First-principles data

According to optB88-vdW//rev-vdW-DF2, the reaction HCOOH* → CHOH* + O* on Rh(211) precovered with 1.7 hfac per nm² (1.78 nm² cell, hfac: hexafluoroacetylacetonate) (remark: the same calculation in rev-vdW-DF2 missed its lab check on clean surfaces' barriers; the search may have missed a lower arrangement of the layer; the clean surface's cell may differ in width) has a transition-state destabilisation relative to the clean surface, both energies referenced to the gas (positive = less stable) of 0.05 eV.

At the RPBE//rev-vdW-DF2 level, the reaction Ru(tmm)(CO)3* → Ru(CO)3* + tmm* on Ru(0001) precovered with 10.1 O per nm² (1.59 nm² cell, tmm: trimethylenemethane) (remark: the barrier may be far too high, as the path may not begin at the reactant's lowest pose; DFT didn't follow the whole path; the clean surface's value is doubtful; it binds differently on the clean surface) shows a transition-state destabilisation relative to the clean surface, both energies referenced to the gas (positive = less stable) of 3.20 eV.